{"formula": "BaFe2C2", "sg": "I4/mmm", "case": "-3% biaxial strain in the (001) plane", "xc": "HSE06", "lowest ω_opt(Γ) (< 0 if imaginary) [cm-1]": 92.96}
{"formula": "CsHSe3", "sg": "P2_1", "xc": "PBEsol", "lowest ω_opt(Γ) (< 0 if imaginary) [cm-1]": 17.19, "average high-frequency dielectric constant": 5.154, "n_avg (long-wavelength limit, mean over directions)": 2.270}